DFT results

Calculations on interstitial C near the interface of SiO2 on the polar faces of 4H-SiC (model 3) (4.8 Å into the amorphous SiO2 from interface 1, the Si face, (0001), of 4H-SiC against SiO2, bonded to 1 O + 1 Si at charge +2, bonded to 1 O + 2 Si at charge -2) with HSE06 (remark: one site in one model; a metastable level; includes a wider rearrangement of the stack; the defect moves or rebonds away from this site; its depth differs with its charge; this method missed its lab check) yield a defect level (+2/+1) above EV of 4H-SiC of 0.86 eV, a +2/+1 transition level below the CBM of 4H-SiC of 2.28 eV, an E(+2/+1) − EV, with EV of amorphous SiO2 of 3.51 eV and a (+2/+1) charge transition level below the CBM of amorphous SiO2 of 3.96 eV. Calculations on the C vacancy (V_C) near the Al2O3/4H-SiC(0001) interface (1.4 Å into the 4H-SiC from interface 1, the Si face, (0001), of 4H-SiC against Al2O3, at a site bonded to 4 Si) with r2SCAN (remark: one site in one model; the defect moves or rebonds away from this site; the same calculation in HSE06 missed its lab check) yield a defect level (+2/0) above EV of 4H-SiC of 1.50 eV.